Calculated properties

HSE06 run on CdRbPBr3Cl3 (P1, triclinic) finished: theoretical bandgap energy = 3.68 eV
HSE12s run on ordered Zr0.5Ti1.5OS (P3m1, trigonal), at the lattice parameters of ZrTi3C2S2 finished: theoretical bandgap energy = 0.00 eV
HISS run on BiAgNa2 (Cmcm, orthorhombic) finished: theoretical bandgap energy = 1.00 eV
mTASK run on NbKO3 (R-3, rhombohedral) finished: theoretical bandgap energy = 5.05 eV